Computed values

transition-state theory with Eckart tunneling on ωB97M-V//ωB97X-D3(BJ) gives the gas-phase abstraction Ir(EtCp)(chd) + CH3 → Ir(cyclo[CH2CHCHCHCHCH])(EtCp) + CH4 (chd: 1,3-cyclohexadiene) (remark: not checked against measurements) a log10 of the reaction efficiency k/k_coll at 100 °C in the high-pressure limit of -8.6, a log10 of the reaction efficiency k/k_coll at 200 °C in the high-pressure limit of -7.9, a log10 of the reaction efficiency k/k_coll at 300 °C in the high-pressure limit of -7.3 and a log10 of the reaction efficiency k/k_coll at 400 °C in the high-pressure limit of -6.8.
transition-state theory on r2SCAN+rVV10 predicts that the reaction SiH(NMe2)3 → Si(NMe2)3* + H* (SiH(NMe2)3 = tris(dimethylamino)silane) on clean Cu(111) surface (at a gas pressure of 10 Pa, in a 0.88 nm² simulation cell) (remark: this method missed its lab check on sticking probabilities; assumes that the H is carried off) has a log10 of net reaction events per site per second at 150 °C, disregarding competing reactions of 4.3, a log10 of net reaction events per site per second at 250 °C, disregarding competing reactions of 4.3, a log10 of net reaction events per site per second at 350 °C, disregarding competing reactions of 4.2 and a log10 of net reaction events per site per second at 450 °C, disregarding competing reactions of 4.1.
r2SCAN gives layered hexagonal (held flat) GaN with Zn on 25% of the cation sites and Ti on 25% of the cation sites (stress-free, one quasi-random Ga24Zn12Ti12N48 cell) (remark: not checked against measurements) a cell parameter a of 3.374 Å and a lattice parameter c of 4.575 Å.
PBEsol gives Hf,C-codoped wurtzite Al0.67Sc0.33N with 4.17% of the cation sites occupied by Hf and 4.17% of the anion sites by C (zero stress, one Al30Sc16Hf2C2N46 special quasirandom structure (SQS), single-domain) (remark: not checked against measurements) an elastic stiffness C11 of 290 GPa, an elastic stiffness C12 of 155 GPa, an elastic stiffness C13 of 132 GPa, an elastic stiffness C33 of 168 GPa and an elastic stiffness C44 of 103 GPa.